Computed values

When the reaction CH3O3S* + H2 → MeSO3H + H* at a full inhibitor layer of methanesulfonic acid (bound by MeSO3H + OH* → CH3SO3* + H2O; 3.6 per nm²) on a-Al$_2$O$_3$ (7.2 OH/nm²) (1.11 nm² cell, gas at 10 Pa) is calculated with transition-state theory on HSE06-D3(BJ)//r2SCAN+rVV10 (remark: r2SCAN+rVV10 missed its lab check on layers' densities and losses; a lower path may exist; one patch of a glass that a learned potential made; the loss may only thin the layer; the reference surface relaxed to a lower form; the slab has a lower form), the log₁₀ of the net reaction rate per surface site (s⁻¹) at 150 °C, side reactions ignored is -25.4, the log₁₀ of the net reaction rate per surface site (s⁻¹) at 250 °C, side reactions ignored is -19.1, the log₁₀ of the net reaction rate per surface site (s⁻¹) at 350 °C, side reactions ignored is -15.0 and the log₁₀ of the net reaction rate per surface site (s⁻¹) at 450 °C, side reactions ignored is -12.3. We ran transition-state theory on r2SCAN+rVV10 on the reaction O-H* + MoF6 → O-MoF5* + HF on methylated amorphous SiO2 (a model of SiOCH), with 2.8 Si-CH3 and 1.4 OH per nm² (1.45 nm² cell, gas at 10 Pa) (remark: this method missed its lab check on sticking probabilities; one patch of a glass that a learned potential made; the slab may have a lower form) and found that its log₁₀ of the net reaction rate per surface site (s⁻¹) at 150 °C, side reactions ignored is -3.7, its log₁₀ of the net reaction rate per surface site (s⁻¹) at 250 °C, side reactions ignored is -3.1, its log₁₀ of the net reaction rate per surface site (s⁻¹) at 350 °C, side reactions ignored is -2.7 and its log₁₀ of the net reaction rate per surface site (s⁻¹) at 450 °C, side reactions ignored is -2.4. We ran transition-state theory on r2SCAN+rVV10 on the reaction [C2H3O2]* + HfCl4 → Cl* + [C2H3O2]HfCl3* at a full inhibitor layer of acetic acid (bound by AcOH → C2H3O2* + ½ H2; 6.7 per nm²) on Cu(111) (clean surface) (1.48 nm² cell, gas at 10 Pa) (remark: not checked against measurements; the product can fall back, so it assumes a further step that takes 1 s; with estimated vibrations) and found that its log₁₀ of the net reaction rate per surface site (s⁻¹) at 150 °C, side reactions ignored is 3.2, its log₁₀ of the net reaction rate per surface site (s⁻¹) at 250 °C, side reactions ignored is 0.4 and its log₁₀ of the net reaction rate per surface site (s⁻¹) at 350 °C, side reactions ignored is -1.6. We ran transition-state theory on rev-vdW-DF2//r2SCAN+rVV10 on the reaction Hf(NMe2)4 → Hf(NMe2)3* + NMe2* (Hf(NMe2)4 = tetrakis(dimethylamido)hafnium) at a full inhibitor layer of pyridine (bound by pyridine → pyridine*; 2.5 per nm²) on bare Ru(0001) (1.57 nm² cell, gas at 10 Pa) (remark: not checked against measurements; from a constrained structure, not a true saddle; the final products' energy is unknown; with estimated vibrations) and found that its log₁₀ of the net reaction rate per surface site (s⁻¹) at 150 °C, side reactions ignored is -25.1, its log₁₀ of the net reaction rate per surface site (s⁻¹) at 250 °C, side reactions ignored is -21.6 and its log₁₀ of the net reaction rate per surface site (s⁻¹) at 350 °C, side reactions ignored is -19.2. We ran transition-state theory on r2SCAN+rVV10 on the reaction F* + BuSH → SBu* + HF (BuSH = butanethiol) on amorphous Si$_3$N$_4$ with F and NH surface densities of 4.3 and 4.3 nm⁻², respectively (1.16 nm² cell, gas at 10 Pa) (remark: this method missed its lab check on sticking probabilities; its edge-sharing tetrahedra may be unusually reactive; one patch of a glass that a learned potential made; the slab has a lower form) and found that its log₁₀ of the net reaction rate per surface site (s⁻¹) at 150 °C, side reactions ignored is -15.1, its log₁₀ of the net reaction rate per surface site (s⁻¹) at 250 °C, side reactions ignored is -12.5, its log₁₀ of the net reaction rate per surface site (s⁻¹) at 350 °C, side reactions ignored is -10.7 and its log₁₀ of the net reaction rate per surface site (s⁻¹) at 450 °C, side reactions ignored is -9.4. We ran transition-state theory on rev-vdW-DF2//r2SCAN+rVV10 on the reaction MoCl4* + H2 → MoHCl3* + HCl on amorphous TiO2 with 4.1 OH per nm², carrying the product of O-H* + MoCl5 → O-MoCl4* + HCl (1.46 nm² cell, gas at 10 Pa) (remark: not checked against measurements; one patch of a glass that a learned potential made) and found that its log₁₀ of the net reaction rate per surface site (s⁻¹) at 150 °C, side reactions ignored is -12.7, its log₁₀ of the net reaction rate per surface site (s⁻¹) at 250 °C, side reactions ignored is -9.3, its log₁₀ of the net reaction rate per surface site (s⁻¹) at 350 °C, side reactions ignored is -6.9 and its log₁₀ of the net reaction rate per surface site (s⁻¹) at 450 °C, side reactions ignored is -5.3. We ran transition-state theory on r2SCAN+rVV10 on the reaction [C2H3O2]* + Hf(NMe2)4 → NMe2* + [C2H3O2]Hf(NMe2)3* (Hf(NMe2)4 = tetrakis(dimethylamido)hafnium) at a full inhibitor layer of acetic acid (bound by AcOH + OH* → C2H3O2* + H2O; 4.5 per nm²), less one molecule per cell, on hydroxylated m-ZrO$_2$(-111) slab carrying 4.5 bridging OH per nm² (1.33 nm² cell, gas at 10 Pa) (remark: not checked against measurements; an unconfirmed saddle; in the adsorbed product the ligand only bridges to the surface; the product can fall back, so it assumes a further step that takes 1 s; with estimated vibrations) and found that its log₁₀ of the net reaction rate per surface site (s⁻¹) at 150 °C, side reactions ignored is -14.3, its log₁₀ of the net reaction rate per surface site (s⁻¹) at 250 °C, side reactions ignored is -15.6 and its log₁₀ of the net reaction rate per surface site (s⁻¹) at 350 °C, side reactions ignored is -16.5. We ran transition-state theory on ωB97M-V//r2SCAN+rVV10 on the reaction EtOH → OEt* + H* (by O-H scission; EtOH = ethanol) on amorphous Ta2O5 with 4.7 OH per nm² (1.27 nm² cell, gas at 10 Pa) (remark: r2SCAN+rVV10 missed its lab check on sticking probabilities; a lower path may exist; one patch of a glass that a learned potential made; the product can fall back, so it assumes a further step that takes 1 s; the slab has a lower form; with estimated vibrations) and found that its log₁₀ of the net reaction rate per surface site (s⁻¹) at 150 °C, side reactions ignored is -2.0, its log₁₀ of the net reaction rate per surface site (s⁻¹) at 250 °C, side reactions ignored is -3.5, its log₁₀ of the net reaction rate per surface site (s⁻¹) at 350 °C, side reactions ignored is -5.1 and its log₁₀ of the net reaction rate per surface site (s⁻¹) at 450 °C, side reactions ignored is -6.2. When the reaction [C4H11O3P]* + Ru(tmm)(CO)3 → [C4H11O3P]Ru(tmm)(CO)2* + CO (Ru(tmm)(CO)3 = tricarbonyl(trimethylenemethane)ruthenium) at a full inhibitor layer of butylphosphonic acid (bound by BuPO3H2 → PC4H10O3* + ½ H2; 5.4 per nm²) on bare W(110) (1.48 nm² cell, gas at 10 Pa) is calculated with transition-state theory on rev-vdW-DF2//r2SCAN+rVV10 (remark: not checked against measurements; from a constrained structure, not a true saddle; the final products' energy is unknown; with estimated vibrations), the log₁₀ of the net reaction rate per surface site (s⁻¹) at 150 °C, side reactions ignored is -77.9, the log₁₀ of the net reaction rate per surface site (s⁻¹) at 250 °C, side reactions ignored is -63.7 and the log₁₀ of the net reaction rate per surface site (s⁻¹) at 350 °C, side reactions ignored is -53.9. We ran transition-state theory on rev-vdW-DF2//r2SCAN+rVV10 on the reaction Mo(cht)(CO)3 → Mo(cht)(CO)2* + CO (Mo(cht)(CO)3 = tricarbonyl(cycloheptatriene)molybdenum) on Cu$_2$O(100) with 5.6 bridging OH/nm² (model of native copper oxide) (1.43 nm² cell, gas at 10 Pa) (remark: this method missed its lab check on sticking probabilities) and found that its log₁₀ of the net reaction rate per surface site (s⁻¹) at 150 °C, side reactions ignored is -11.3, its log₁₀ of the net reaction rate per surface site (s⁻¹) at 250 °C, side reactions ignored is -9.5, its log₁₀ of the net reaction rate per surface site (s⁻¹) at 350 °C, side reactions ignored is -8.2 and its log₁₀ of the net reaction rate per surface site (s⁻¹) at 450 °C, side reactions ignored is -7.3. We ran transition-state theory on r2SCAN+rVV10 on the reaction Mo(NMe2)4 → C8H23MoN4* + H* (by C-H scission, on the surface's metal atoms; Mo(NMe2)4 = tetrakis(dimethylamido)molybdenum) at a full inhibitor layer of acetylacetone (enol) (bound by Hacac → C5H7O2* + ½ H2; 3.4 per nm²) on clean TiN (100) facet (1.78 nm² cell, gas at 10 Pa) (remark: not checked against measurements; from a constrained structure, not a true saddle; its electronic state is in doubt; the final products' energy is unknown; with estimated vibrations) and found that its log₁₀ of the net reaction rate per surface site (s⁻¹) at 150 °C, side reactions ignored is -42.7, its log₁₀ of the net reaction rate per surface site (s⁻¹) at 250 °C, side reactions ignored is -35.9 and its log₁₀ of the net reaction rate per surface site (s⁻¹) at 350 °C, side reactions ignored is -31.2. When the reaction Cl* + AsH3 → AsH2* + HCl on Cl/Si(100)-(2×1) at one Cl per dimer atom (1.18 nm² cell, gas at 10 Pa) is calculated with transition-state theory on ωB97M-V//r2SCAN+rVV10 (remark: r2SCAN+rVV10 missed its lab check on sticking probabilities), the log₁₀ of the net reaction rate per surface site (s⁻¹) at 150 °C, side reactions ignored is -12.1, the log₁₀ of the net reaction rate per surface site (s⁻¹) at 250 °C, side reactions ignored is -9.6, the log₁₀ of the net reaction rate per surface site (s⁻¹) at 350 °C, side reactions ignored is -7.8 and the log₁₀ of the net reaction rate per surface site (s⁻¹) at 450 °C, side reactions ignored is -6.6. When the reaction Ru(cymene)(chd) → C16H21Ru* + H* (by C-H scission; Ru(cymene)(chd) = (1,3-cyclohexadiene)(p-cymene)ruthenium) on bare C54-TiSi2(001) (1.57 nm² cell, gas at 10 Pa) is calculated with transition-state theory on optB88-vdW//r2SCAN+rVV10 (remark: r2SCAN+rVV10 missed its lab check on sticking probabilities; a higher saddle may lie on the way; assumes that the H is carried off; the adsorbed molecule has a nearly broken bond; the slab has a lower form), the log₁₀ of the net reaction rate per surface site (s⁻¹) at 150 °C, side reactions ignored is 4.2, the log₁₀ of the net reaction rate per surface site (s⁻¹) at 250 °C, side reactions ignored is 4.1, the log₁₀ of the net reaction rate per surface site (s⁻¹) at 350 °C, side reactions ignored is 4.1 and the log₁₀ of the net reaction rate per surface site (s⁻¹) at 450 °C, side reactions ignored is 4.0. We ran transition-state theory on r2SCAN+rVV10 on the reaction C3H7Cl2Si* + H* → C3H8 + Cl2Si* at a full inhibitor layer of trichloro(propyl)silane (bound by Si(nPr)Cl3 + H* → SiC3H7Cl2* + HCl; 2.5 per nm²) on a-HfO$_2$ (6.7 OH/nm²) (1.19 nm² cell) (remark: this method missed its lab check on layers' densities and losses; a lower path may exist; one patch of a glass that a learned potential made; the loss may only thin the layer; with estimated vibrations) and found that its log₁₀ of the net reaction rate per surface site (s⁻¹) at 150 °C, side reactions ignored is -15.4, its log₁₀ of the net reaction rate per surface site (s⁻¹) at 250 °C, side reactions ignored is -10.0, its log₁₀ of the net reaction rate per surface site (s⁻¹) at 350 °C, side reactions ignored is -6.4 and its log₁₀ of the net reaction rate per surface site (s⁻¹) at 450 °C, side reactions ignored is -3.8. When the reaction MoO2Cl* + H2 → MoHOCl(OH)* on AlN(0001), with NH2 on three in four of the top Al atoms and NH3 on the rest, carrying the product of N-H* + MoO2Cl2 → N-MoO2Cl* + HCl (1.00 nm² cell, gas at 10 Pa) is calculated with transition-state theory on optB88-vdW//r2SCAN+rVV10 (remark: not checked against measurements; the polar slab has an unscreened field; the precursor's own reaction is doubtful; the product can fall back, so it assumes a further step that takes 1 s; the reference surface relaxed to a lower form; with estimated vibrations), the log₁₀ of the net reaction rate per surface site (s⁻¹) at 150 °C, side reactions ignored is -23.4, the log₁₀ of the net reaction rate per surface site (s⁻¹) at 250 °C, side reactions ignored is -21.3, the log₁₀ of the net reaction rate per surface site (s⁻¹) at 350 °C, side reactions ignored is -19.9 and the log₁₀ of the net reaction rate per surface site (s⁻¹) at 450 °C, side reactions ignored is -18.9. When the reaction Mo(NtBu)2(NMe2)2 → Mo(NtBu)(NMe2)2* + NtBu* (Mo(NtBu)2(NMe2)2 = bis(tert-butylimido)bis(dimethylamido)molybdenum) at a full inhibitor layer of (dimethylamino)trimethylsilane (bound by SiMe3(NMe2) → SiC5H14N* + ½ H2; 2.0 per nm²) on Mo(110) (clean surface) (1.54 nm² cell, gas at 10 Pa) is calculated with transition-state theory on optB88-vdW//r2SCAN+rVV10 (remark: not checked against measurements; from a constrained structure, not a true saddle; its electronic state is in doubt; the final products' energy is unknown; the inhibitors move aside, over an unknown barrier; with estimated vibrations), the log₁₀ of the net reaction rate per surface site (s⁻¹) at 150 °C, side reactions ignored is -43.2, the log₁₀ of the net reaction rate per surface site (s⁻¹) at 250 °C, side reactions ignored is -36.2 and the log₁₀ of the net reaction rate per surface site (s⁻¹) at 350 °C, side reactions ignored is -31.4.